## Ce$_8$MnS$_{17}$ [C2/m, #12]
DFT-r2SCAN results
magnetization: 0.099 T
Fermi-level spin polarization: 100 %

## AlScZn [Immm, #71]
DFT-r2SCAN results
magnetization: 0.034 T
Fermi-level spin polarization: -10 %